DFT results

Sn3Si2GeSe12 (P1, triclinic)
functional: mBJ
remark: doubtful
average electron effective mass: 1.16 m₀

SnSi6C7 (R3m), +2% biaxial strain in the (11-20) plane, other dimensions held
functional: GFN1-xTB (tight binding)
remark: doubtful
average electron effective mass: 0.77 m₀